DFT results

Crystal	Symmetry	Theory	Result
YNi4Zn	P-6m2	r²SCAN	magnetisation 0.034 T; spin polarisation at Fermi level -24 %
Sc3Rh4As4	Immm	r²SCAN	states at the Fermi level per eV per atom of its element (Sc 3d) 0.46; states at the Fermi level per eV per atom of its element (Rh 4d) 0.45; states at the Fermi level per eV per atom of its element (As 4s) 0.006; states at the Fermi level per eV per atom of its element (As 4p) 0.23
LaMn4Sn6	I-42m	r²SCAN	mean Bader charge (La) 1.43 e; mean Bader charge (Mn) 0.21 e; mean Bader charge (Sn) -0.38 e
RbNa2Np3S8	Cm	r2SCAN+rVV10	nearest neighbours (Np–S) 2.58 Å; nearest neighbours (Na–S) 2.73 Å; nearest neighbours (Rb–S) 2.98 Å
La2Pt4GaP3	P-4m2	r²SCAN	colour CIELAB (L*) 72; colour CIELAB (a*) 3; colour CIELAB (b*) 1; colour CIELAB (C*) 3
Ba3Pt7Al2	R-3m	r²SCAN	electrons per atom (filled shells, Ba 5p) 5.9; band centre from the Fermi level (filled shells, Ba 5p) -13.55 eV; electrons per atom (filled shells, Pt 5d) 9.2; band centre from the Fermi level (filled shells, Pt 5d) -3.23 eV; electrons per atom (filled shells, Al 3p) 2.2; band centre from the Fermi level (filled shells, Al 3p) -4.25 eV
Mo3Zn3N	Fd-3m	r²SCAN	energy of formation -0.23 eV per atom
Sr2Zn4In3Sn	P-4m2	r²SCAN	states at the Fermi level 0.34 per eV per atom
FePd3	P6_3/mmc	r²SCAN	states at the Fermi level 0.45 per eV per atom
Zr3Rh2PdZn2Al	Amm2	r²SCAN	states at the Fermi level 0.74 per eV per atom
SrAl2O(BO3)2	R-3c	r2SCAN+SOC	valence spin splitting 0.00 meV; valence spin splitting coefficient α 0.00 eV Å; conduction spin splitting 0.00 meV; conduction spin splitting coefficient α 0.00 eV Å
C17H14O4	P-1	r2SCAN+SOC	valence spin splitting 0.00 meV; valence spin splitting coefficient α 0.00 eV Å; conduction spin splitting 0.00 meV; conduction spin splitting coefficient α 0.00 eV Å